DFT results

tetragonal tin(100) deposited on tetragonal titanium diantimonide (110) was studied in r²SCAN+rVV10, where its work of separation (WoS) equals 1.60 J m-2, its shortest interfacial contact distance equals 2.91 Å and its contact potential difference V_CPD equals -0.671 eV.
Within r²SCAN+rVV10, the CuZn(110)–anti-anatase-structured dimolybdenum nitride (101) interface is found to have an interfacial cleavage energy of 2.69 J m-2, a work of adhesion (capped at twice the metal surface energy) of 2.69 J m-2, a wetting angle θ of 48.0 ° and an interfacial spacing d of 1.72 Å.